Simulation summary

## amorphous Ti0.63Hf0.2La0.17Ox
r2SCAN with HSE06's shift results
remark: a learned potential made the glass
computed Tauc gap: 4.20 eV
refractive index at 633 nm: 2.252

## amorphous Y0.3Al0.26Ta0.26Ba0.18Ox
r2SCAN with HSE06's shift results
remark: a learned potential made the glass
computed Tauc gap: 5.27 eV
refractive index at 633 nm: 1.907

## amorphous Si63Mg37 oxynitride with 55% N
r2SCAN with HSE06's shift results
remark: a learned potential made the glass
computed Tauc gap: 4.67 eV
refractive index at 633 nm: 1.829

## amorphous titanium germanium tellurium oxide (Te/(Ti+Ge+Te) = 0.36, Ge/(Ti+Ge+Te) = 0.15)
r2SCAN with HSE06's shift results
remark: a learned potential made the glass
computed Tauc gap: 3.75 eV
refractive index at 633 nm: 2.186

## amorphous Al0.68Mg0.25B0.07Ox
r2SCAN with HSE06's shift results
remark: a learned potential made the glass
computed Tauc gap: 5.22 eV
refractive index at 633 nm: 1.655

## amorphous In–As–Se (19 at.% In, 27 at.% As and 54 at.% Se)
r2SCAN with HSE06's shift results
remark: a learned potential made the glass; this method failed a lab check: Tauc gap, between like materials
computed Tauc gap: 1.41 eV

## amorphous Hf0.71Al0.24Y0.05Ox
r2SCAN with HSE06's shift results
remark: a learned potential made the glass
computed Tauc gap: 5.65 eV
refractive index at 633 nm: 2.022

## amorphous Ta0.74Ge0.26Ox
r2SCAN with HSE06's shift results
remark: a learned potential made the glass
computed Tauc gap: 4.79 eV
refractive index at 633 nm: 2.018

## amorphous Ge–Se–S (24 at.% Ge, 46 at.% Se and 30 at.% S)
r2SCAN with HSE06's shift results
remark: a learned potential made the glass; this method failed a lab check: Tauc gap, between like materials
computed Tauc gap: 1.97 eV

## amorphous Ta45Sc31Zr24 oxide
r2SCAN with HSE06's shift results
remark: a learned potential made the glass
computed Tauc gap: 4.91 eV
refractive index at 633 nm: 2.132

## amorphous Si27Te37Se26S10
r2SCAN with HSE06's shift results
remark: a learned potential made the glass; this method failed a lab check: Tauc gap, between like materials
computed Tauc gap: 1.41 eV

## amorphous Si0.62Al0.21Ba0.11Y0.06Ox
r2SCAN with HSE06's shift results
remark: a learned potential made the glass
computed Tauc gap: 6.72 eV
refractive index at 633 nm: 1.565

## amorphous Pb0.5Ti0.5Ox
r2SCAN with HSE06's shift results
remark: a learned potential made the glass
computed Tauc gap: 3.50 eV
refractive index at 633 nm: 2.357